Formula	Symmetry	Case	Method	Result
CdZn2O3	I-4m2	Ga substituting for Zn, 1 in 10	r2SCAN	unit-cell parameter a 3.309 Å; c 14.44 Å; ⟨dNN⟩ (dopant site, 4-fold coordination) 1.873 Å; atomic volume change ΔΩ/Ω0 0.303 %
Ti2V2GaS8	Imm2	Sn substituting for Ti, 1 in 4	PBEsol	unit-cell parameter a 6.786 Å; b-axis lattice constant 7.047 Å; c 9.835 Å; ⟨dNN⟩ (dopant site, 6-fold coordination) 2.565 Å; atomic volume change ΔΩ/Ω0 3.832 %
Al1 Zn3	P4/mmm	-	r2SCAN	unit-cell parameter a 2.779 Å; c 7.683 Å
Al4 In3 N8 Sc1	P3m1	Cd_{Al} center (site 2 of 4), doped with 25% cadmium	r2SCAN	unit-cell parameter a 3.351 Å; c 22.30 Å; ⟨dNN⟩ (dopant site, 4-fold coordination) 2.218 Å; atomic volume change ΔΩ/Ω0 5.765 %
Fe1 Ni2 S4	I4_1/amd	-	PBEsol	unit-cell parameter a 6.533 Å; c 9.234 Å
Ir1 O6 Sc2	P4_2/mnm	-	r2SCAN	unit-cell parameter a 4.719 Å; c 9.419 Å
I4 In1 Na1 Rb2	P2/m	Zn_{In} center, 1 of 4 replaced	HSE06	unit-cell parameter a 8.687 Å; b-axis lattice constant 4.979 Å; c 8.672 Å; ⟨dNN⟩ (dopant site, 6-fold coordination) 3.291 Å; atomic volume change ΔΩ/Ω0 -2.177 %
Sc3 Zr1	C2/m	-	r2SCAN	unit-cell parameter a 6.521 Å; b-axis lattice constant 6.521 Å; c 9.651 Å
Mg4 Pd1 Zn2	R-3m	Pb_{Mg} center (7-fold site), 1 of 16 replaced	r2SCAN	unit-cell parameter a 4.567 Å; c 21.92 Å; ⟨dNN⟩ (dopant site, 7-fold coordination) 2.891 Å; atomic volume change ΔΩ/Ω0 2.150 %
La2CuO4	Cmce	Ga substituting for Cu, 1 in 4	r2SCAN	unit-cell parameter a 5.373 Å; b-axis lattice constant 12.94 Å; c 5.558 Å; ⟨dNN⟩ (dopant site, 4-fold coordination) 1.903 Å; atomic volume change ΔΩ/Ω0 1.368 %
L12 TiPd3	-	vanadium-for-titanium substitution, 1 of 8 replaced	r2SCAN	unit-cell parameter a 3.893 Å; ⟨dNN⟩ (dopant site, 12-fold coordination) 2.766 Å; atomic volume change ΔΩ/Ω0 0.000 %
Cu1 Mg1 Pd2	I4/mmm	Cd_{Pd} center (site 1 of 2), 1 of 16 replaced	r2SCAN	unit-cell parameter a 4.138 Å; c 13.49 Å; ⟨dNN⟩ (dopant site, 8-fold coordination) 2.785 Å; atomic volume change ΔΩ/Ω0 1.579 %